{"compound": "rhombohedral CrSbO3", "space_group": "R3c", "method": "PBE+U", "ΔHf [eV atom⁻¹]": -1.96}
{"compound": "rhombohedral V4MoN5", "space_group": "R-3m", "method": "GGA-PBEsol", "remark": "doubtful: it includes the strain energy of another functional's geometry", "ΔHf [eV atom⁻¹]": -1.21}
{"compound": "monoclinic WS2", "space_group": "P2_1/c", "method": "MACE-MPA-0 (machine-learned potential)", "ΔHf [eV atom⁻¹]": -0.38, "experimental value": "WS2 (P63/mmc): formation enthalpy -62 kcal/mol (298 K)"}
{"compound": "rhombohedral MgZnSnGeO6", "space_group": "R3", "method": "SevenNet-l3i5 (machine-learned potential)", "ΔHf [eV atom⁻¹]": -1.80}
{"compound": "tetragonal La2NiLiSb4", "space_group": "P-4m2", "method": "GGA-PBE", "ΔHf [eV atom⁻¹]": -0.83}
{"compound": "hexagonal MoPBr", "space_group": "P-6m2", "method": "PBE+D3(BJ)", "ΔHf [eV atom⁻¹]": -0.07}
{"compound": "B2NP", "space_group": "P-6m2", "method": "rev-vdW-DF2", "ΔHf [eV atom⁻¹]": 0.11}
{"compound": "Co2RhPt", "space_group": "P3m1", "method": "GGA-PBE", "ΔHf [eV atom⁻¹]": 0.05}
{"compound": "orthorhombic CaSrHf2O6", "space_group": "Amm2", "method": "MACE-MPA-0 (machine-learned potential)", "ΔHf [eV atom⁻¹]": -3.48}
{"compound": "PdNiGeSi", "space_group": "P4mm", "method": "PET-OMat-S (machine-learned potential)", "ΔHf [eV atom⁻¹]": -0.33}
{"compound": "orthorhombic CoNi2Si6", "space_group": "Cmmm", "method": "revPBE", "remark": "doubtful: it includes the strain energy of another functional's geometry", "ΔHf [eV atom⁻¹]": -0.32}
{"compound": "BaSr2Cr2O6", "space_group": "I4/mmm", "method": "PBE+U", "ΔHf [eV atom⁻¹]": -2.71}